Calculated properties

We ran r²SCAN+rVV10 on the GaAsO3(10-1) surface [No. 15] and found that its surface energy per unit area is 0.81 J/m^2.

We ran r2SCAN meta-GGA on SnCaAs2 [No. 122] and found that its high-frequency dielectric constant ε_∞ (r2SCAN) is 9.16.

We ran HSE06 hybrid DFT on rhombohedral thulium(III) carbodiimide and found that its ΔE_f is -0.85 eV/atom.

When Mg11As4Se5 [No. 119] is calculated with r2SCAN meta-GGA, the E-modulus is 61 GPa.

We ran optB86b-vdW on LuYCu2O4 [R-3m] and found that its cell volume per atom is 15.0 Å³ per atom.

When Cd2TeSe [No. 160] is calculated with DD-r²SCANH with spin-orbit coupling, the calculated band-gap energy is 1.05 eV.

We ran r2SCAN meta-GGA on AlTaB4 [No. 63] (non-spin-polarized) and found that its cell volume per atom is 8.8 Å³ per atom.

When Nb4Cu3O14 [No. 14] is calculated with r2SCAN meta-GGA, the cell volume per atom is 11.1 Å³ per atom.

When the MoW2Cl6(201) surface [No. 64] is calculated with r²SCAN+rVV10, the surface energy per unit area is 0.27 J/m^2.

We ran r2SCAN meta-GGA on CdPt2Fe [No. 139] and found that its ΔE_f is -0.30 eV/atom.

When Mo3AgO10 [No. 115] is calculated with r²SCAN+U, the ΔE_f is -1.54 eV/atom.

We ran r2SCAN meta-GGA on Nb6Tc7Al [R-3] and found that its shear modulus G is 114 GPa and its E-modulus is 296 GPa.

When GeSi5 [C2] is calculated with r²SCAN+rVV10, the net spin moment is 0.00 μB per atom.

We ran r2SCAN meta-GGA on AlNaB4 [No. 191] and found that its shear modulus G is 97 GPa and its E-modulus is 235 GPa.

We ran an optimally tuned hybrid (PBE-based) on pyrochlore terbium digermanate (remark: 4f levels left out) and found that its min. direct gap minus E_g (optimally tuned hybrid DFT) is 0.14 eV, its tuned SR EXX fraction is 26.3 % and its Wannier function spread (tuning orbital) is 1.06 Å².

When W3PbRb2O12 [No. 155] is calculated with r2SCAN meta-GGA, the K_0 is 87 GPa.

We ran r2SCAN meta-GGA on the HfSr2O4(011) surface [No. 55] and found that its surface energy per unit area is 1.03 J/m^2.

When TiLi3NaTeSe3 [No. 19] is calculated with r²SCAN+rVV10, the net spin moment is 0.00 μB per atom.

We ran r2SCAN meta-GGA on VHf15Mg15LaB64 [No. 191] and found that its net spin moment is 0.00 μB per atom.

When alpha-PbO2-type germanium(IV) oxide is calculated with r2SCAN meta-GGA, the ΔE_f is -1.77 eV/atom. Measurements on GeO2 (phase not stated) find a formation enthalpy of -131.7 kcal/mol, or -1.904 eV/atom (298 K).

When DyHCl [P4/nmm] is calculated with r2SCAN meta-GGA, the K_0 is 31 GPa.

We ran r2SCAN meta-GGA on the Nb9Ru7O32(111) surface [No. 42] and found that its surface energy per unit area is 1.54 J/m^2.

When Sc5AsS6 [No. 1] is calculated with HSE06 hybrid DFT, the calculated band-gap energy is 1.28 eV.

When a (111) slab of PrAlO3 (praseodymium orthoaluminate) [No. 57] is calculated with r2SCAN meta-GGA (remark: 4f levels left out), the E_vac − E_VBM is 6.16 eV.